Simulation summary

1. CsRb(N3)2 in P4/mbm: r2SCAN formation energy from the elements -0.18 eV/atom
2. Ac4Sb3Br in Pm-3m: r2SCAN+rVV10 formation energy from the elements -1.50 eV/atom
3. K2TeOF4 in Cmcm: r2SCAN formation energy from the elements -2.44 eV/atom
4. Li4(BH4)(NH2)3 in I213: r2SCAN formation energy from the elements -0.51 eV/atom
5. NbI2Cl3 in Pmn21: r2SCAN+rVV10 formation energy from the elements -1.10 eV/atom
6. LiMg2AlS4 in Cmmm: r2SCAN formation energy from the elements -1.53 eV/atom
7. Ni4Ga3Si in R3: r2SCAN formation energy from the elements -0.43 eV/atom
8. BaNbO2N in P4mm: PBEsol formation energy from the elements -2.35 eV/atom
9. SnIBr in Pnma: r2SCAN+rVV10 formation energy from the elements -0.69 eV/atom
10. BaZnO2 in Cmcm: r2SCAN formation energy from the elements -2.26 eV/atom
11. PtSiS in R3: r2SCAN formation energy from the elements -0.82 eV/atom
12. HfWSi in P-62m: rev-vdW-DF2 formation energy from the elements -0.50 eV/atom